Relaxed structures from a DFT study of interstitial F near the interface of amorphous HfO2 on amorphous In3GaZn2O8

They can include metastable forms and reference structures, such as a clean host or a free molecule. Learned potentials proposed many of the starting structures, and made any amorphous part.

A periodic cell (FGa10Hf40In30O160Zn20, charge +1), relaxed in r2SCAN:
261
Lattice="11 0 0 0 11 0 0 0 26.6804" pbc="T T T"
O 5.261 3.386 0.059
O 4.34 5.842 0.317
In 1.659 9.34 0.273
O 4.987 10.991 0.482
Ga 0.811 4.096 0.746
O 3.414 8.332 0.705
In 9.6 1.772 0.788
O 10.521 5.468 0.906
Zn 4.809 1.779 1.06
O 0.292 7.894 1.145
F 6.904 5.417 1.363
O 7.462 9.704 1.43
O 8.763 7.349 1.584
Zn 6.88 7.754 1.551
In 9.612 9.435 1.781
O 8.611 3.351 1.852
O 0.656 10.305 1.92
O 0.395 2.758 2.016
Zn 5.635 4.003 2.017
O 1.931 5.103 1.953
In 4.655 9.588 2.004
In 3.624 6.574 2.084
Zn 7.159 0.462 2.208
In 1.651 1.083 2.344
O 3.411 2.207 2.436
In 8.865 5.38 2.352
Ga 0.701 6.496 2.353
O 9.181 0.475 2.453
O 6.169 2.2 2.571
O 5.321 7.697 2.755
O 3.018 10.498 3.037
O 2.067 7.398 3.244
O 8.927 3.161 3.306
Zn 3.03 3.913 3.302
O 4.658 5.046 3.309
O 5.731 10.7 3.508
O 10.507 5.929 3.654
In 1.446 9.264 3.744
Zn 4.262 0.949 3.837
O 10.198 9.15 3.895
Zn 7.282 2.36 4.113
In 0 3.555 4.086
O 7.881 5.656 4.229
O 0.628 1.35 4.296
In 9.827 0.232 4.507
In 5.748 6.563 4.622
In 9.199 7.419 4.691
O 1.893 4.025 4.81
O 7.239 8.124 4.775
O 7.879 0.681 5.009
In 6.575 9.937 5.324
O 3.45 1.368 5.487
O 3.803 6.924 5.626
O 9.796 3.75 5.717
O 7.024 3.113 5.844
O 1.79 9.297 5.781
Ga 8.065 4.672 5.883
In 1.5 1.144 6.261
In 2.604 5.305 6.292
O 4.684 9.72 6.301
O 6.301 5.561 6.353
O 10.599 0.067 6.495
Ga 3.316 8.468 6.515
O 9.85 7.936 6.571
Ga 4.208 0.415 6.895
Zn 5.466 3.596 6.959
Zn 0.253 9.19 6.984
In 7.576 1.384 7.092
O 7.392 10.306 7.227
O 5.504 1.558 7.442
O 8.758 5.318 7.509
O 0.981 5.562 7.498
O 3.812 4.278 7.565
In 10.558 4.005 7.725
O 2.688 0.289 7.894
O 0.835 2.271 7.934
Ga 9.111 7.054 7.972
O 9.07 2.336 8.11
Zn 6.326 6.072 8.184
O 2.827 8.09 8.254
In 10.305 0.597 8.576
O 6.305 4.098 8.836
O 7.505 7.555 8.777
O 0.461 9.775 8.85
Zn 1.45 6.745 9
In 6.984 9.651 9.123
O 10.392 7.036 9.302
Zn 2.106 1.95 9.373
Zn 5.368 1.284 9.455
In 2.607 9.789 9.525
In 4.297 4.47 9.63
O 4.923 10.357 9.617
O 7.254 1.204 9.665
O 9.023 10.037 9.735
In 8 3.386 9.766
O 10.038 4.254 9.827
O 5.253 6.443 9.847
O 3.959 2.443 9.896
O 2.623 5.668 10.26
Ga 10.483 8.814 10.264
O 10.413 1.207 10.532
O 2.292 0.453 10.736
O 1.326 8.055 10.694
Ga 9.791 5.924 10.804
In 6.996 7.064 11.025
In 3.748 7.209 11.13
In 8.496 0.572 11.236
O 1.638 2.967 11.204
O 7.998 5.264 11.182
O 6.616 9.092 11.191
O 9.149 7.674 11.348
In 10.588 3.037 11.608
Ga 5.119 10.125 11.592
O 3.509 9.161 11.652
O 8.468 2.691 11.766
Zn 0.75 0.393 11.855
In 3.544 1.92 11.939
O 4.055 4.088 12.076
In 2.017 4.797 12.123
O 10.797 9.701 12.083
O 5.424 0.896 12.222
O 10.86 5.25 12.196
O 5.386 6.77 12.557
In 1.349 8.369 12.788
Zn 8.052 4.216 12.913
O 8.058 10.71 13.036
In 9.13 8.812 13.117
O 10.812 1.52 13.161
O 2.578 6.603 13.198
Ga 4.984 5.104 13.263
O 2.601 0.994 13.572
O 5.209 9.864 13.683
O 6.394 4.093 13.795
O 10.716 7.522 13.884
O 1.229 3.941 13.972
Zn 5.875 8.056 13.991
O 7.724 7.7 14.067
Hf 6.366 0.431 14.215
Zn 3.381 10.37 14.336
O 9.198 4.609 14.417
Hf 10.979 5.609 14.391
Zn 9.779 0.728 14.677
Hf 1.182 2.041 14.694
O 2.237 8.776 14.693
O 4.314 5.295 14.999
O 5.199 1.936 15.089
Hf 3.148 6.992 15.345
O 8.085 0.433 15.396
O 0.485 10.954 15.378
Zn 8.293 6.708 15.558
O 10.431 2.431 15.667
O 4.904 7.981 15.675
Hf 5.819 3.898 15.767
O 1.497 5.927 15.844
O 2.473 2.379 16.223
O 5.863 10.769 16.176
O 10.006 5.961 16.268
O 3.122 10.723 16.29
O 7.486 2.806 16.372
Hf 9.256 3.869 16.428
O 6.956 5.45 16.38
Hf 1.366 9.742 16.65
Hf 4.347 1.206 16.84
O 7.653 7.948 17.037
Hf 5.83 8.944 17.195
Hf 7.802 0.922 17.315
O 4.657 3.421 17.349
O 2.538 7.829 17.303
O 10.822 8.296 17.365
O 0.157 4.116 17.588
O 9.502 10.685 17.647
Hf 0.661 6.425 17.664
Hf 2.04 3.321 17.905
O 9.257 2.078 18.238
O 8.632 4.641 18.221
O 5.953 1.283 18.305
Hf 7.083 6.021 18.342
Hf 9.057 8.809 18.313
O 5.321 7.386 18.419
O 4.508 9.904 18.524
O 7.246 10.036 18.514
O 1.308 10.663 18.47
O 3.374 1.88 18.671
O 2.212 5.186 18.721
O 0.91 2.134 19.113
Hf 10.504 0.559 19.214
Hf 3.597 8.139 19.307
Hf 5.243 3 19.426
Hf 10.072 3.667 19.416
O 5.995 4.819 19.361
O 10.694 5.86 19.501
O 8.372 7.183 19.468
O 1.477 7.702 19.713
O 10.012 9.48 19.996
Hf 5.933 10.719 20.029
Hf 2.526 0.659 20.075
O 6.84 2.43 20.485
Hf 1.544 5.767 20.633
O 4.541 1.052 20.718
O 9.844 1.929 20.691
O 8.75 4.49 20.738
O 3.629 6.615 20.663
O 2.748 9.681 20.7
O 5.149 9.065 20.917
O 0.665 0.171 20.993
O 0.51 3.982 21.026
O 4.291 3.694 21.136
Hf 9.32 6.338 21.113
Hf 0.727 9.062 21.154
O 7.38 10.702 21.372
O 2.322 1.92 21.706
O 0.12 6.958 21.881
Hf 7.503 3.476 21.959
O 8.03 7.595 22.045
Hf 0.338 2.134 22.056
Hf 4.41 5.494 22.195
O 6.426 5.191 22.363
O 2.28 5.616 22.532
Hf 3.929 9.111 22.54
Hf 4.162 2.162 22.635
Hf 8.243 9.507 22.594
O 1.978 8.538 22.787
O 10.256 9.375 22.764
O 4.149 0.029 23.071
O 8.867 5.374 23.095
O 6.211 2.356 23.245
O 8.937 2.601 23.228
O 4.855 7.348 23.253
O 4.08 4.067 23.646
O 0.639 0.667 23.708
Hf 7.254 6.588 23.749
O 0.481 3.244 23.787
Hf 1.362 6.86 23.799
O 7.313 8.637 24.213
O 8.649 10.889 24.192
Hf 9.775 4.168 24.494
Hf 7.57 1.644 24.593
O 3.299 1.879 24.584
Hf 10.549 10.225 24.633
O 3.753 9.157 24.777
O 6.132 0.167 24.87
O 10.918 5.915 24.879
O 5.754 5.787 24.982
O 2.817 6.263 25.042
Hf 4.109 0.074 25.188
O 0.594 8.482 25.225
Hf 1.234 1.871 25.266
O 8.091 3.431 25.478
O 8.361 6.23 25.523
Hf 3.832 4.385 25.606
Hf 4.504 7.406 25.57
Hf 7.301 9.875 25.999
Zn 6.87 4.718 26.136
O 10.83 0.557 26.163
O 10.668 3.129 26.164
O 9.296 9.14 26.176
O 2.346 0.258 26.325
O 2.192 3.504 26.323
Hf 10.011 7.12 26.308
O 6.04 8.323 26.514
O 7.894 0.903 26.556

A periodic cell (FGa10Hf40In30O160Zn20, charge -1), relaxed in r2SCAN:
261
Lattice="11 0 0 0 11 0 0 0 26.6804" pbc="T T T"
O 5.171 3.35 0.075
O 4.234 5.856 0.321
In 1.658 9.342 0.252
O 5.057 10.984 0.506
Ga 0.796 4.091 0.725
O 3.408 8.335 0.726
O 10.509 5.435 0.922
Zn 4.852 1.777 1.111
In 9.26 2.2 1.067
O 7.842 3.85 1.061
O 0.355 7.857 1.123
O 7.491 9.749 1.464
F 6.63 5.874 1.624
Zn 6.905 7.836 1.648
O 8.826 7.357 1.655
In 9.643 9.488 1.752
O 0.405 2.728 1.937
O 0.665 10.261 1.928
Zn 5.92 3.986 1.975
O 1.928 5.078 1.96
In 4.606 9.602 2.025
In 3.647 6.547 2.142
In 1.644 1.068 2.237
In 8.771 5.236 2.33
Zn 7.153 0.391 2.439
O 9.178 0.518 2.447
O 3.402 2.186 2.424
Ga 0.688 6.466 2.354
O 6.164 2.128 2.708
O 5.242 7.77 2.859
O 3.003 10.527 3.058
O 9.12 3.208 3.161
Zn 3.064 3.892 3.276
O 4.711 4.978 3.293
O 2.055 7.359 3.278
O 10.486 5.914 3.643
O 5.692 10.638 3.588
In 1.468 9.248 3.739
Zn 4.303 1.015 3.82
O 10.218 9.171 3.896
Zn 7.557 2.492 4.038
In 10.972 3.573 4.077
O 0.654 1.356 4.272
O 7.881 5.624 4.269
In 9.87 0.242 4.478
In 5.772 6.507 4.593
In 9.222 7.4 4.605
O 1.896 3.987 4.794
O 7.261 8.092 4.781
O 7.906 0.671 4.96
In 6.589 9.894 5.351
O 3.482 1.369 5.493
O 3.819 6.886 5.653
O 7.071 3.113 5.809
O 9.842 3.809 5.791
O 1.814 9.26 5.79
Ga 8.098 4.683 5.917
In 1.52 1.195 6.227
In 2.607 5.269 6.263
O 6.288 5.533 6.369
O 4.712 9.691 6.374
O 10.629 0.08 6.489
O 9.855 7.912 6.531
Ga 3.336 8.435 6.523
Ga 4.225 0.408 6.887
Zn 5.489 3.593 6.913
Zn 0.244 9.188 6.943
In 7.608 1.392 7.004
O 7.443 10.315 7.224
O 5.54 1.545 7.431
O 3.808 4.218 7.539
O 1.016 5.555 7.518
O 8.716 5.323 7.584
In 10.574 4.017 7.753
O 2.701 0.314 7.893
O 0.841 2.272 7.938
Ga 9.112 7.074 7.951
O 9.061 2.311 8.121
Zn 6.375 6.056 8.185
O 2.866 8.08 8.282
In 10.321 0.59 8.563
O 6.307 4.067 8.838
O 7.51 7.584 8.777
O 0.474 9.757 8.833
Zn 1.465 6.753 8.993
In 7 9.688 9.124
O 10.39 7.032 9.293
Zn 5.386 1.297 9.429
Zn 2.129 1.935 9.353
In 2.622 9.8 9.499
In 4.301 4.461 9.588
O 4.928 10.367 9.624
O 7.256 1.161 9.713
O 9.046 10.027 9.744
In 8.004 3.356 9.76
O 10.047 4.238 9.839
O 5.271 6.424 9.837
O 3.971 2.438 9.9
O 2.641 5.658 10.255
Ga 10.498 8.803 10.252
O 10.431 1.201 10.527
O 2.303 0.445 10.733
O 1.326 8.035 10.693
Ga 9.795 5.915 10.794
In 7.008 7.068 11.008
In 3.765 7.208 11.1
O 1.647 2.96 11.203
O 8.001 5.258 11.176
O 6.621 9.093 11.191
In 8.529 0.556 11.254
O 9.156 7.664 11.349
In 10.599 3.028 11.614
O 3.517 9.15 11.646
Ga 5.124 10.127 11.588
O 8.48 2.684 11.77
Zn 0.763 0.382 11.851
In 3.55 1.919 11.937
O 4.056 4.076 12.089
In 2.026 4.792 12.118
O 10.806 9.691 12.081
O 5.421 0.892 12.244
O 10.867 5.247 12.19
O 5.39 6.766 12.547
In 1.359 8.356 12.78
Zn 8.05 4.213 12.908
O 8.072 10.694 13.05
In 9.14 8.796 13.117
O 10.813 1.5 13.158
O 2.577 6.59 13.197
Ga 4.985 5.104 13.263
O 2.601 0.981 13.563
O 5.215 9.854 13.686
O 6.395 4.093 13.799
O 10.724 7.512 13.882
O 1.228 3.924 13.964
Zn 5.878 8.045 13.99
O 7.729 7.685 14.066
Hf 6.362 0.428 14.223
Zn 3.386 10.364 14.336
O 9.206 4.588 14.41
Hf 10.982 5.596 14.389
Zn 9.784 0.705 14.686
Hf 1.186 2.026 14.694
O 2.247 8.769 14.677
O 4.309 5.291 14.997
O 5.194 1.93 15.096
Hf 3.141 6.989 15.347
O 8.079 0.448 15.397
O 0.487 10.933 15.376
Zn 8.289 6.699 15.568
O 10.438 2.416 15.658
O 4.902 7.973 15.672
Hf 5.81 3.897 15.775
O 1.495 5.911 15.84
O 2.471 2.368 16.222
O 5.863 10.767 16.18
O 10.004 5.951 16.257
O 3.125 10.716 16.283
O 7.478 2.811 16.367
Hf 9.263 3.853 16.43
O 6.931 5.46 16.378
Hf 1.376 9.726 16.663
Hf 4.345 1.199 16.857
O 7.646 7.948 17.032
Hf 5.819 8.938 17.201
Hf 7.793 0.925 17.321
O 4.644 3.413 17.348
O 2.519 7.827 17.28
O 10.814 8.29 17.361
O 0.161 4.115 17.58
O 9.483 10.685 17.64
Hf 0.666 6.422 17.671
Hf 2.047 3.319 17.906
O 9.263 2.094 18.192
O 8.627 4.649 18.202
O 5.953 1.283 18.317
Hf 7.08 6.023 18.345
Hf 9.05 8.807 18.317
O 5.316 7.393 18.427
O 4.501 9.906 18.518
O 7.234 10.029 18.516
O 1.309 10.662 18.459
O 3.374 1.873 18.677
O 2.211 5.183 18.721
O 0.917 2.133 19.096
Hf 10.51 0.562 19.195
O 5.963 4.834 19.337
Hf 10.064 3.675 19.416
Hf 3.609 8.144 19.368
Hf 5.245 3.008 19.455
O 10.692 5.862 19.491
O 8.362 7.189 19.469
O 1.494 7.7 19.714
O 10.024 9.476 19.972
Hf 5.909 10.7 20.036
Hf 2.513 0.678 20.104
O 6.86 2.487 20.476
O 9.836 1.922 20.631
Hf 1.537 5.758 20.647
O 4.538 1.047 20.725
O 8.723 4.501 20.712
O 3.629 6.599 20.686
O 2.73 9.698 20.716
O 5.104 9.038 20.902
O 0.639 0.172 20.985
O 0.48 3.977 21.029
O 4.276 3.693 21.148
Hf 9.309 6.339 21.133
Hf 0.715 9.061 21.169
O 7.354 10.663 21.372
O 2.293 1.914 21.721
O 0.123 6.957 21.863
Hf 7.527 3.479 22.002
Hf 0.269 2.109 22.088
O 7.999 7.58 22.052
Hf 4.397 5.478 22.245
O 6.415 5.169 22.407
O 2.261 5.595 22.539
Hf 3.922 9.096 22.586
Hf 8.227 9.483 22.615
Hf 4.146 2.144 22.663
O 10.242 9.355 22.742
O 1.978 8.529 22.793
O 4.158 0.008 23.087
O 6.21 2.268 23.147
O 9.07 2.526 23.107
O 8.891 5.388 23.056
O 4.875 7.338 23.267
O 0.609 0.658 23.697
O 4.103 4.042 23.68
O 0.509 3.232 23.801
Hf 7.242 6.573 23.794
Hf 1.351 6.852 23.828
O 7.294 8.635 24.238
O 8.641 10.86 24.183
Hf 7.588 1.626 24.544
Hf 9.797 4.154 24.452
O 3.255 1.831 24.576
Hf 10.527 10.213 24.665
O 3.745 9.163 24.807
O 6.127 0.186 24.883
O 10.918 5.898 24.901
O 7.926 3.549 25.025
O 2.833 6.299 25
O 5.782 5.8 25.082
Hf 4.115 0.081 25.232
O 0.585 8.47 25.217
Hf 1.171 1.83 25.301
O 8.372 6.267 25.523
Hf 4.515 7.409 25.638
Hf 3.833 4.372 25.65
Hf 7.291 9.925 26.048
O 10.901 0.464 26.158
O 10.511 3.095 26.161
Zn 7.004 4.755 26.248
O 9.277 9.132 26.196
O 2.12 3.522 26.257
Hf 10.007 7.108 26.36
O 2.409 0.304 26.456
O 7.95 1.009 26.497
O 6.037 8.378 26.561

A periodic cell (FGa10Hf40In30O160Zn20, charge +1), relaxed in r2SCAN:
261
Lattice="11 0 0 0 11 0 0 0 26.6804" pbc="T T T"
In 1.671 9.312 0.242
O 4.311 5.793 0.3
O 5.039 0.117 0.546
O 3.405 8.305 0.724
In 9.624 1.751 0.801
Ga 0.797 4.094 0.766
O 10.522 5.467 0.94
Zn 4.992 2.006 1.11
O 0.28 7.887 1.15
F 6.835 5.314 1.357
O 7.481 9.675 1.44
O 8.74 7.33 1.531
Zn 6.868 7.719 1.536
In 9.636 9.428 1.769
O 8.678 3.33 1.895
In 4.728 9.588 1.942
O 0.69 10.285 1.896
In 1.828 1.031 2.028
O 0.461 2.673 1.971
O 1.89 5.088 2.01
In 3.628 6.537 2.084
Zn 7.178 0.451 2.176
In 8.843 5.389 2.323
O 3.502 2.221 2.424
Ga 0.677 6.508 2.386
O 9.197 0.453 2.462
O 6.25 2.242 2.683
O 5.326 7.688 2.768
Zn 6.134 4.136 2.904
O 3.097 10.499 2.97
O 9.034 3.083 3.317
Zn 3.031 3.871 3.291
O 2.063 7.39 3.258
O 4.575 5.085 3.446
O 5.804 10.678 3.518
O 10.387 6.031 3.677
In 1.532 9.308 3.708
Zn 4.306 0.931 3.812
O 10.278 9.173 3.879
O 7.518 5.259 3.999
In 0.068 3.374 4.067
Zn 7.477 2.194 4.184
O 0.741 1.277 4.26
In 9.94 0.213 4.497
In 5.703 6.581 4.666
O 1.901 3.974 4.823
In 9.352 7.51 4.758
O 7.348 7.997 4.772
O 7.994 0.565 5.079
In 6.644 9.853 5.301
O 3.539 1.351 5.484
O 9.81 3.73 5.655
O 3.808 6.91 5.675
Ga 8.04 4.617 5.813
O 1.838 9.301 5.758
O 7.052 3.023 5.87
In 1.58 1.162 6.243
In 2.624 5.266 6.286
O 6.337 5.534 6.344
O 4.735 9.67 6.274
O 10.678 0.085 6.509
Ga 3.331 8.464 6.531
O 9.898 8.03 6.64
Ga 4.266 0.366 6.883
Zn 5.489 3.527 6.971
Zn 0.355 9.23 7.019
In 7.605 1.305 7.151
O 7.379 10.227 7.234
O 8.818 5.362 7.372
O 5.535 1.514 7.476
O 0.999 5.558 7.481
O 3.846 4.254 7.559
In 10.564 4.006 7.677
O 2.736 0.265 7.876
O 0.885 2.289 7.917
Ga 9.136 7.06 7.972
O 9.104 2.329 8.097
Zn 6.354 6.044 8.178
O 2.826 8.098 8.265
In 10.373 0.618 8.571
O 6.336 4.089 8.829
O 7.527 7.515 8.789
O 0.503 9.792 8.888
Zn 1.46 6.734 8.995
In 7.005 9.608 9.144
O 10.412 7.029 9.301
Zn 2.133 1.97 9.375
Zn 5.385 1.261 9.48
In 2.641 9.799 9.538
In 4.319 4.467 9.626
O 4.948 10.336 9.63
O 7.283 1.188 9.651
O 9.044 10.027 9.728
In 8.021 3.365 9.764
O 10.034 4.26 9.794
O 5.263 6.435 9.842
O 3.988 2.442 9.904
O 2.635 5.656 10.249
Ga 10.504 8.811 10.268
O 10.434 1.21 10.53
O 2.31 0.468 10.735
O 1.336 8.032 10.709
Ga 9.796 5.92 10.796
In 6.998 7.041 11.044
In 3.745 7.206 11.12
In 8.527 0.556 11.232
O 1.647 2.972 11.195
O 8.007 5.249 11.185
O 6.634 9.074 11.209
O 9.158 7.666 11.342
In 10.597 3.04 11.602
O 3.519 9.159 11.647
Ga 5.136 10.113 11.607
O 8.479 2.678 11.76
Zn 0.769 0.393 11.86
In 3.555 1.923 11.947
O 4.057 4.086 12.081
In 2.022 4.798 12.121
O 10.802 9.703 12.081
O 5.436 0.894 12.217
O 10.861 5.239 12.185
O 5.377 6.771 12.556
In 1.346 8.363 12.794
Zn 8.05 4.199 12.912
O 8.068 10.711 13.037
In 9.126 8.807 13.109
O 10.811 1.52 13.156
O 2.574 6.599 13.201
Ga 4.978 5.108 13.268
O 2.597 0.991 13.569
O 5.21 9.867 13.686
O 6.391 4.097 13.794
O 10.709 7.515 13.877
O 1.224 3.936 13.966
Zn 5.869 8.054 13.998
O 7.718 7.688 14.053
Hf 6.362 0.441 14.218
Zn 3.378 10.37 14.342
O 9.198 4.595 14.412
Hf 10.972 5.603 14.385
Zn 9.771 0.725 14.672
Hf 1.174 2.038 14.694
O 2.233 8.777 14.691
O 4.306 5.3 15.001
O 5.187 1.942 15.084
O 8.073 0.448 15.394
Hf 3.136 6.995 15.351
O 0.475 10.951 15.373
Zn 8.281 6.719 15.562
O 10.425 2.429 15.67
O 4.891 7.988 15.677
Hf 5.81 3.907 15.768
O 1.484 5.923 15.842
O 2.46 2.39 16.224
O 5.853 10.782 16.18
O 9.992 5.966 16.257
O 3.11 10.731 16.292
O 7.473 2.814 16.371
Hf 9.247 3.87 16.426
O 6.937 5.465 16.376
Hf 1.356 9.746 16.658
Hf 4.332 1.221 16.841
O 7.635 7.963 17.032
Hf 5.809 8.955 17.201
Hf 7.78 0.931 17.317
O 4.651 3.426 17.346
O 2.513 7.839 17.298
O 10.8 8.305 17.362
O 0.131 4.124 17.589
O 9.477 10.699 17.646
Hf 0.64 6.435 17.656
Hf 2.012 3.331 17.905
O 9.232 2.092 18.24
O 8.614 4.659 18.212
O 5.933 1.292 18.312
Hf 7.064 6.034 18.341
Hf 9.036 8.824 18.314
O 5.304 7.405 18.427
O 4.487 9.918 18.529
O 7.223 10.045 18.52
O 1.285 10.678 18.468
O 3.354 1.898 18.671
O 2.183 5.196 18.715
O 0.886 2.146 19.117
Hf 10.477 0.575 19.216
Hf 3.585 8.159 19.336
Hf 5.223 3.016 19.431
Hf 10.04 3.688 19.42
O 5.976 4.832 19.356
O 10.67 5.883 19.496
O 8.342 7.203 19.472
O 1.467 7.726 19.722
O 9.998 9.498 19.986
Hf 5.9 10.729 20.033
Hf 2.495 0.68 20.073
O 6.815 2.443 20.493
Hf 1.52 5.787 20.627
O 3.611 6.605 20.647
O 4.509 1.06 20.724
O 9.813 1.952 20.696
O 8.711 4.514 20.731
O 2.716 9.71 20.716
O 5.098 9.08 20.933
O 0.632 0.192 20.994
O 0.48 4.004 21.024
O 4.273 3.713 21.133
Hf 9.292 6.361 21.115
Hf 0.698 9.082 21.16
O 7.344 10.702 21.376
O 2.291 1.942 21.698
O 0.093 6.99 21.873
Hf 7.473 3.493 21.969
Hf 0.311 2.156 22.054
O 8.01 7.615 22.066
Hf 4.384 5.519 22.2
O 6.4 5.216 22.383
O 2.25 5.647 22.525
Hf 4.129 2.175 22.636
Hf 3.888 9.17 22.575
Hf 8.192 9.528 22.626
O 1.94 8.587 22.81
O 10.206 9.399 22.765
O 4.157 0.068 23.117
O 8.86 5.385 23.081
O 6.173 2.376 23.248
O 8.88 2.624 23.26
O 4.76 7.395 23.277
O 4.022 4.083 23.622
O 0.605 0.681 23.704
O 0.434 3.264 23.788
Hf 7.262 6.588 23.78
Hf 1.334 6.885 23.796
O 7.274 8.64 24.247
O 8.605 10.918 24.222
Hf 9.723 4.203 24.521
Hf 7.507 1.694 24.635
O 3.203 1.877 24.559
Hf 10.51 10.243 24.628
O 6.111 0.175 24.893
O 10.914 5.924 24.892
O 3.707 9.239 24.862
O 5.748 5.838 24.986
O 2.778 6.32 25.04
Hf 1.184 1.915 25.243
O 0.576 8.508 25.226
Hf 4.11 0.154 25.267
O 8.065 3.467 25.512
O 8.382 6.223 25.506
Hf 3.805 4.354 25.587
Hf 4.463 7.415 25.565
Hf 7.286 9.889 26.016
O 10.839 0.557 26.159
O 10.637 3.146 26.171
Zn 6.704 4.623 26.178
O 9.284 9.147 26.171
O 5.271 3.191 26.328
O 2.163 3.511 26.333
Hf 10 7.127 26.31
O 2.363 0.357 26.509
O 7.88 0.916 26.602
O 5.975 8.378 26.56
